DFT results

Compound	Symmetry	System	Functional	Remark	Result
Rh adatom on free-standing 1H-phase MoS$_{2}$ monolayer with three missing S columns about a single ring	-	-	RPBE on r²SCAN+rVV10 geometries	the same calculation in r2SCAN+rVV10 missed its lab check	binding energy (at its deepest site, against the free atom, positive if bound) 4.92 eV; energy relative to the free atom (at the transition state for passing through) -3.63 eV; energy relative to an adatom on the pristine sheet (at its deepest site) -2.57 eV; energy relative to an adatom on the pristine sheet (at the transition state for passing through) -1.28 eV
single Mn adatom on a free-standing h-BN monolayer containing a single B vacancy	-	-	HSE06+rVV10 on r²SCAN+rVV10 geometries	the same calculation in r2SCAN+rVV10 missed its lab check	binding energy (at its deepest site, against the free atom, positive if bound) 7.72 eV; energy relative to the free atom (at the transition state for passing through) -7.10 eV; energy relative to an adatom on the pristine sheet (at its deepest site) -7.54 eV; energy relative to an adatom on the pristine sheet (at the transition state for passing through) -6.92 eV
one Pd atom on substrate-free monolayer 1H-MoTe$_{2}$ with an isolated O_Te point defect in the top Te sublayer	-	-	RPBE on r²SCAN+rVV10 geometries	the same calculation in r2SCAN+rVV10 missed its lab check	binding energy (at its deepest site, against the free atom, positive if bound) 1.77 eV; energy relative to the free atom (at the transition state for passing through) -0.03 eV; energy relative to an adatom on the pristine sheet (at its deepest site) -0.01 eV; energy relative to an adatom on the pristine sheet (at the transition state for passing through) 1.73 eV
single Na atom on free-standing ML 1H-TaS$_{2}$ with one empty S column	-	-	RPBE on rev-vdW-DF2 geometries	the same calculation in r2SCAN+rVV10 missed its lab check	binding energy (at its deepest site, against the free atom, positive if bound) 2.38 eV; energy relative to the free atom (at the transition state for passing through) 0.85 eV; energy relative to an adatom on the pristine sheet (at its deepest site) 0.31 eV; energy relative to an adatom on the pristine sheet (at the transition state for passing through) 3.54 eV
one Nb atom on substrate-free monolayer 1H-MoS$_{2}$ with an isolated O_S point defect in the top S sublayer	-	-	r²SCAN+rVV10	this method missed its lab check; a lower state that displaces an atom of the sheet isn't counted	binding energy (at its deepest site, against the free atom, positive if bound) 3.30 eV; energy relative to bulk Nb (at its deepest site) 3.46 eV; energy relative to an adatom on the pristine sheet (at its deepest site) -0.64 eV
single Au adatom on a free-standing h-BN monolayer containing a single B vacancy	-	-	r²SCAN+rVV10	this method missed its lab check	binding energy (at its deepest site, against the free atom, positive if bound) 3.94 eV; energy relative to the free atom (at the transition state for passing through) -3.08 eV; energy relative to bulk Au (at its deepest site) -0.12 eV; energy relative to bulk Au (at the transition state for passing through) 0.73 eV; energy relative to an adatom on the pristine sheet (at its deepest site) -3.39 eV; energy relative to an adatom on the pristine sheet (at the transition state for passing through) -2.54 eV
Ir adatom on free-standing 1H-phase MoS$_{2}$ monolayer with three missing S columns about a single ring	-	-	r²SCAN+rVV10	this method missed its lab check	binding energy (at its deepest site, against the free atom, positive if bound) 7.00 eV; energy relative to bulk Ir (at its deepest site) 0.58 eV; energy relative to an adatom on the pristine sheet (at its deepest site) -3.80 eV
one Li adatom on free-standing monolayer 1H-MoS$_{2}$ with one Mo replaced by Re	-	-	RPBE on r²SCAN+rVV10 geometries	the same calculation in r2SCAN+rVV10 missed its lab check	binding energy (at its deepest site, against the free atom, positive if bound) 1.71 eV; energy relative to the free atom (at the transition state for passing through) 1.64 eV; energy relative to an adatom on the pristine sheet (at its deepest site) -0.30 eV; energy relative to an adatom on the pristine sheet (at the transition state for passing through) 3.05 eV
one Bi atom on substrate-free monolayer 1H-MoS$_{2}$ with one vacant Mo site	-	-	rev-vdW-DF2 on r²SCAN+rVV10 geometries	the same calculation in r2SCAN+rVV10 missed its lab check	binding energy (at its deepest site, against the free atom, positive if bound) 3.70 eV; energy relative to the free atom (at the transition state for passing through) -1.96 eV; energy relative to an adatom on the pristine sheet (at its deepest site) -3.30 eV; energy relative to an adatom on the pristine sheet (at the transition state for passing through) -1.56 eV
one Sr atom on free-standing graphene with a 21.8° tilt boundary of pentagons and heptagons	-	-	rev-vdW-DF2 on r²SCAN+rVV10 geometries	the same calculation in r2SCAN+rVV10 missed its lab check	binding energy (at its deepest site, against the free atom, positive if bound) 1.60 eV; energy relative to the free atom (at the transition state for passing through) 9.44 eV; energy relative to an adatom on the pristine sheet (at its deepest site) -0.67 eV; energy relative to an adatom on the pristine sheet (at the transition state for passing through) 10.37 eV
one Fe atom on free-standing monolayer h-BN with a four-atom hole (one N and its three neighbours)	-	-	HSE06+rVV10 on r²SCAN+rVV10 geometries	the same calculation in r2SCAN+rVV10 missed its lab check	binding energy (at its deepest site, against the free atom, positive if bound) 7.27 eV; energy relative to the free atom (at the transition state for passing through) -7.21 eV; energy relative to an adatom on the pristine sheet (at its deepest site) -7.28 eV; energy relative to an adatom on the pristine sheet (at the transition state for passing through) -7.22 eV
one W atom on a suspended 1H-MoS$_{2}$ monolayer having a single upper-face S vacancy, with 4% biaxial tensile strain	-	-	HSE06+rVV10 on r²SCAN+rVV10 geometries	the same calculation in r2SCAN+rVV10 missed its lab check	binding energy (at its deepest site, against the free atom, positive if bound) 6.17 eV; energy relative to the free atom (at the transition state for passing through) -4.04 eV; energy relative to an adatom on the pristine sheet (at its deepest site) -1.05 eV; energy relative to an adatom on the pristine sheet (at the transition state for passing through) 1.08 eV
single Re adatom on a free-standing h-BN monolayer containing a single B vacancy	-	-	RPBE on r²SCAN+rVV10 geometries	the same calculation in r2SCAN+rVV10 missed its lab check; a second code binds it more weakly	binding energy (at its deepest site, against the free atom, positive if bound) 8.30 eV; energy relative to the free atom (at the transition state for passing through) -7.00 eV
single Al adatom on a free-standing pristine GaSe monolayer	-	-	rev-vdW-DF2 on r²SCAN+rVV10 geometries	the same calculation in r2SCAN+rVV10 missed its lab check; may not be converged	binding energy (at its deepest site, against the free atom, positive if bound) 0.98 eV
one Ga adatom on Stone-Wales-defective free-standing graphene	-	-	HSE06+rVV10 on r²SCAN+rVV10 geometries	the same calculation in r2SCAN+rVV10 missed its lab check	binding energy (at its deepest site, against the free atom, positive if bound) 1.65 eV; energy relative to the free atom (at the transition state for passing through) 3.83 eV; energy relative to an adatom on the pristine sheet (at its deepest site) -0.66 eV; energy relative to an adatom on the pristine sheet (at the transition state for passing through) 4.82 eV
single Sn adatom on free-standing pristine graphene	-	-	HSE06+rVV10 on r²SCAN+rVV10 geometries	the same calculation in r2SCAN+rVV10 missed its lab check	binding energy (at its deepest site, against the free atom, positive if bound) 0.46 eV; energy relative to the free atom (at the transition state for passing through) 10.61 eV
single Zr atom on unsupported single-vacancy (SV) graphene, one C removed and the 3 vacancy-edge atoms exchanged for N	-	-	rev-vdW-DF2 on r²SCAN+rVV10 geometries	the same calculation in r2SCAN+rVV10 missed its lab check	binding energy (at its deepest site, against the free atom, positive if bound) 6.61 eV; energy relative to the free atom (at the transition state for passing through) -4.78 eV; energy relative to an adatom on the pristine sheet (at its deepest site) -4.46 eV; energy relative to an adatom on the pristine sheet (at the transition state for passing through) -2.63 eV
single Ti atom on free-standing ML 1H-MoS$_{2}$ with one empty S column	-	-	r²SCAN+rVV10	this method missed its lab check	binding energy (at its deepest site, against the free atom, positive if bound) 4.83 eV; energy relative to the free atom (at the transition state for passing through) -1.09 eV; energy relative to bulk Ti (at its deepest site) 0.05 eV; energy relative to bulk Ti (at the transition state for passing through) 3.78 eV; energy relative to an adatom on the pristine sheet (at its deepest site) -2.39 eV; energy relative to an adatom on the pristine sheet (at the transition state for passing through) 1.35 eV
single Na atom on unsupported pristine trigonal-prismatic (1H) monolayer MoS$_{2}$ at 4% equibiaxial tensile strain	-	-	HSE06+rVV10 on r²SCAN+rVV10 geometries	the same calculation in r2SCAN+rVV10 missed its lab check	binding energy (at its deepest site, against the free atom, positive if bound) 2.18 eV; energy relative to the free atom (at the transition state for passing through) 2.97 eV
one Ir atom on free-standing monolayer 1T-PtSe2 with two Se vacancies, one in each face and as close as they can be	-	-	r²SCAN+rVV10	this method missed its lab check; a lower state that displaces an atom of the sheet isn't counted	binding energy (at its deepest site, against the free atom, positive if bound) 5.86 eV; energy relative to bulk Ir (at its deepest site) 1.72 eV; energy relative to an adatom on the pristine sheet (at its deepest site) -2.03 eV
single Fe atom on freestanding pristine monolayer 1T-HfSe$_{2}$	-	-	rev-vdW-DF2 on r²SCAN+rVV10 geometries	the same calculation in r2SCAN+rVV10 missed its lab check	binding energy (at its deepest site, against the free atom, positive if bound) 3.67 eV; energy relative to the free atom (at the transition state for passing through) -1.74 eV
Zn/h-BN free-standing monolayer with a pentagon-heptagon grain boundary, tilt angle 21.8°, homoelemental B-B bonds (one Zn atom)	-	-	r²SCAN+rVV10	this method missed its lab check	binding energy (at its deepest site, against the free atom, positive if bound) 0.22 eV; energy relative to the free atom (at the transition state for passing through) 4.63 eV; energy relative to bulk Zn (at its deepest site) 1.47 eV; energy relative to bulk Zn (at the transition state for passing through) 6.31 eV; energy relative to an adatom on the pristine sheet (at its deepest site) -0.07 eV; energy relative to an adatom on the pristine sheet (at the transition state for passing through) 4.77 eV
cubic Cu	Fm$\bar{3}$m, No. 225	Ti-P complex formed by replacing two Cu atoms with one Ti and one P, supercell of 108 sites, pair distance 4.45 Å, ideal sites 4.37 Å apart, 2 shared host neighbours	r2SCAN meta-GGA	this method missed its lab check on indium's pairs in Cu and Ag	binding energy (positive if they attract) 0.018 eV
one Ti adatom on Stone-Wales-defective free-standing graphene	-	-	rev-vdW-DF2 on r²SCAN+rVV10 geometries	the same calculation in r2SCAN+rVV10 missed its lab check	binding energy (at its deepest site, against the free atom, positive if bound) 3.31 eV; energy relative to the free atom (at the transition state for passing through) -0.08 eV; energy relative to an adatom on the pristine sheet (at its deepest site) -1.55 eV; energy relative to an adatom on the pristine sheet (at the transition state for passing through) 1.69 eV
one Co atom on free-standing monolayer h-BN with a four-atom hole (one N and its three neighbours) whose 6 rim atoms are replaced by O	-	-	RPBE on r²SCAN+rVV10 geometries	the same calculation in r2SCAN+rVV10 missed its lab check	binding energy (at its deepest site, against the free atom, positive if bound) -0.04 eV; energy relative to the free atom (at the transition state for passing through) 0.80 eV; energy relative to an adatom on the pristine sheet (at its deepest site) 0.04 eV; energy relative to an adatom on the pristine sheet (at the transition state for passing through) 0.80 eV
single Sb atom on free-standing ML 1H-WS$_{2}$ with a pair of nearest-neighbour vacant S columns	-	-	RPBE on r²SCAN+rVV10 geometries	the same calculation in r2SCAN+rVV10 missed its lab check	binding energy (at its deepest site, against the free atom, positive if bound) 2.25 eV; energy relative to the free atom (at the transition state for passing through) 2.05 eV; energy relative to an adatom on the pristine sheet (at its deepest site) -2.34 eV; energy relative to an adatom on the pristine sheet (at the transition state for passing through) 1.96 eV
K adatom on free-standing 1H-WS$_{2}$ monolayer with a WS_6 vacancy, one W removed with all six nearest S	-	-	r²SCAN+rVV10	this method missed its lab check; the empty opening is metastable	binding energy (at its deepest site, against the free atom, positive if bound) 3.53 eV; energy relative to the free atom (at the transition state for passing through) -2.12 eV; energy relative to bulk K (at its deepest site) -2.61 eV; energy relative to bulk K (at the transition state for passing through) -1.20 eV; energy relative to an adatom on the pristine sheet (at its deepest site) -2.05 eV; energy relative to an adatom on the pristine sheet (at the transition state for passing through) -0.64 eV
one rhenium atom on free-standing graphene with a six-atom hole (one ring) whose 6 rim atoms each carry one hydrogen atom	-	-	r²SCAN+rVV10	this method missed its lab check; a second code binds it more weakly; a lower state that displaces an atom of the sheet isn't counted	binding energy (at its deepest site, against the free atom, positive if bound) 0.80 eV
one Nb atom on a free-standing trigonal-prismatic (1H) WSe$_{2}$ monolayer missing one Se atom from its upper face	-	-	rev-vdW-DF2 on r²SCAN+rVV10 geometries	the same calculation in r2SCAN+rVV10 missed its lab check	binding energy (at its deepest site, against the free atom, positive if bound) 5.71 eV; energy relative to an adatom on the pristine sheet (at its deepest site) -3.73 eV
single Al atom on unsupported single-vacancy (SV) graphene, one C removed and the 3 vacancy-edge atoms exchanged for N	-	-	rev-vdW-DF2 on r²SCAN+rVV10 geometries	the same calculation in r2SCAN+rVV10 missed its lab check	binding energy (at its deepest site, against the free atom, positive if bound) 5.46 eV; energy relative to the free atom (at the transition state for passing through) -3.53 eV; energy relative to an adatom on the pristine sheet (at its deepest site) -4.31 eV; energy relative to an adatom on the pristine sheet (at the transition state for passing through) -2.39 eV
cubic Al	Fm$\bar{3}$m, No. 225	complex formed by two interstitial hydrogen atoms, pair distance 1.93 Å, one H in a cage of 4 aluminum atoms and the other in a cage of 6, cages sharing 3 host atoms, 108-site periodic cell	r2SCAN meta-GGA	not checked against measurements	binding energy (positive if they attract) -0.072 eV
one Mo atom on free-standing monolayer 1H-MoS2 with a 21.8° tilt boundary of pentagons and heptagons, with Mo-Mo bonds	-	-	rev-vdW-DF2 on r²SCAN+rVV10 geometries	the same calculation in r2SCAN+rVV10 missed its lab check	binding energy (at its deepest site, against the free atom, positive if bound) 5.47 eV; energy relative to the free atom (at the transition state for passing through) -4.95 eV; energy relative to an adatom on the pristine sheet (at its deepest site) -3.76 eV; energy relative to an adatom on the pristine sheet (at the transition state for passing through) -3.24 eV